compound	symmetry	functional	result	experimental value
LiGe2Br5	Imm2, orthorhombic	r²SCAN+rVV10	volume 27.7 Å³ per atom	-
(201) PtSbP surface	P2_13, cubic	r²SCAN	surface energy 1.37 J/m²	-
GaSbSe3	R3m, rhombohedral	r²SCAN+rVV10	computed band gap 0.50 eV	-
La2O4	P-1, triclinic	r²SCAN+rVV10	computed band gap 3.88 eV	-
YGe2	I4_1/amd, tetragonal	r²SCAN	volume 21.6 Å³ per atom	-
Sc4Se3S	Cmmm	r²SCAN+rVV10	volume 19.5 Å³ per atom	-
TiNiNa2O4	P2/c, monoclinic	r²SCAN+U	density 4.30 g/cm³; energy above competing phases -6 meV/atom	TiNiNa2O4 (NaFeO2 type, R-3m): density = 4.29 g/cm³ (X-ray density)
MnFe3Ga	P21/m	r²SCAN	shear modulus 57 GPa; Young's modulus 149 GPa	-